Simulation summary

orthorhombic dicalcium cuprate (Immm, #71), P_Cu, 1/5 substitution by r2SCAN+D3(BJ)-ATM => electronic density of states near the Fermi level (within about 0.4 eV) 0.122 states/eV per atom
orthorhombic TaWMo2Ge4Si4 (Imm2, #44) by BLYP (remark: doubtful: it includes the strain energy of another functional's geometry) => heat of formation 0.13 eV atom⁻¹
CdSn7O8 (Pmm2) by rVV10 => heat of formation -1.37 eV atom⁻¹
Pt5Zn2Al (Pbam), (100) surface, 5.4 Å film by HSE06 => theoretical energy band gap 0.00 eV
monoclinic Hf2Ni2BiSb (C2/m, #12) by r2SCAN+D3(BJ) => heat of formation -0.42 eV atom⁻¹
KNaPdAs2 (Cmcm) by r2SCAN+rVV10 (remark: doubtful: it includes the strain energy of another functional's geometry) => heat of formation -0.59 eV atom⁻¹
orthorhombic Cs2IrOCl5 (Cmcm, #63), (001)-oriented surface, 12.9 Å thick by PBEsol => highest spin magnetic moment among all atomic sites 0.786 μB
monoclinic Y2Sc3In3N8 (C2/m, #12), Ge_N (site 3 of 5), 1/16 substitution by PBEsol => ΔE_sub 5.42 eV
monoclinic Cd4S3Se (Cm, #8) by HSE06 => theoretical energy band gap 1.93 eV
La2CoSi (R3m), (11-20) surface, 8.1 Å film by r²SCAN => conduction band minimum below the vacuum level 2.90 eV
tetragonal Mg2SSe (I-42d, #122), (110)-oriented surface, 6.1 Å thick by GAM => E_surf 0.52 J/m²
ZrIr5P (P4/mmm), neutral P vacancy, 28-atom cell, from the pure elements by HSE06 (remark: doubtful: it includes the strain energy of another functional's geometry) => formation energy 6.19 eV
tetragonal Nb4O5 (P42/nmc, #137), vanadium-for-Nb substitution, 1/16 substitution by r²SCAN => a-axis lattice constant 6.631 Å, lattice parameter c 4.799 Å, average distance from the dopant site to its 5 nearest neighbors 2.096 Å, ΔV/V (per-atom volumes) -1.156 %
orthorhombic Pb5S2SeTe2 (Imm2, #44), (010)-oriented surface, 12.4 Å thick by HSE06 => conduction band minimum below the vacuum level 3.14 eV
orthorhombic Ti3AlN (Cmcm, #63) by PBEsol => electronic density of states near the Fermi level (within about 0.4 eV) 0.647 states/eV per atom, VRH shear modulus G 106.1 GPa, modulus of elasticity (Hill average) 259.0 GPa, Poisson's ratio from the Hill-averaged bulk and shear moduli 0.221, longitudinal wave velocity of the polycrystalline aggregate 8.099 km/s, shear sound speed (polycrystalline) 4.848 km/s
tetragonal TiRh2Al3 (P4/mmm, #123) by r2SCAN+SOC => electronic density of states near the Fermi level (within about 0.2 eV) 0.384 states/eV per atom